Calculated properties

r2SCAN gives Cu6CdAl8ThO24 (space group Pm-3, no. 200) a bulk elastic modulus of 232 GPa.
r2SCAN gives Hf4Rh3Pt9 (space group Pm-3m) a bulk elastic modulus of 249 GPa.
r2SCAN predicts that the Th-Pd-Au compound Th5Pd2Au (space group I4/mcm, no. 140) has a bulk elastic modulus of 89 GPa.
r2SCAN gives the Fe-Os compound FeOs (space group Pm-3m, no. 221) a bulk elastic modulus of 279 GPa.
r2SCAN gives the ruthenium boride Ru14B9 (space group P-6, no. 174) a bulk elastic modulus of 318 GPa.
PBEsol predicts that the mercury tin selenide HgSn12Se24 (space group R-3, no. 148) has a bulk elastic modulus of 23 GPa.
r2SCAN predicts that the zirconium gold carbide Zr4Au2C3 (space group P4/mmm, no. 123) has a bulk elastic modulus of 174 GPa.
r2SCAN gives Sc3Ni8Si4 (space group Fm-3m) a bulk elastic modulus of 177 GPa.
r2SCAN gives Ta2NbCdP2S2 (space group Pmn21, no. 31) a bulk elastic modulus of 94 GPa.
r²SCAN+rVV10 predicts that ordered Ca2Ge0.5Si0.5 (space group Pmc21, no. 26) has a bulk elastic modulus of 39 GPa.
r2SCAN gives the cesium barium iodide CsBaI3 (space group Pnma, no. 62) a bulk elastic modulus of 11 GPa.
r2SCAN predicts that the barium gallium tantalum oxide Ba2GaTaO6 (space group P63mc, no. 186) has a bulk elastic modulus of 155 GPa.
r2SCAN predicts that Nb3W2SiB2 (space group Fmm2, no. 42) has a bulk elastic modulus of 265 GPa.
r2SCAN predicts that the ytterbium rhodium gallium germanide YbRhGaGe (space group Pnma, no. 62) has a bulk elastic modulus of 96 GPa.
r²SCAN+rVV10 predicts that the potassium niobium aluminum arsenide K4NbAlAs4 (space group I222, no. 23) has a bulk elastic modulus of 27 GPa.
r2SCAN predicts that LuZnBe(PO4)F4 (space group I-4m2) has a bulk elastic modulus of 131 GPa.